Computed values

Within HSE06 hybrid DFT, a four-coordinate vacancy in polar HfO2 at a relative chemical potential Δμ(O) of −2 eV is found to have a thermal trap depth (1st electron) of 2.59 eV, a relaxation energy of the first added electron of 1.36 eV, an optical trap energy of the first electron of 3.95 eV and a binding energy (BE) of 0.000 eV.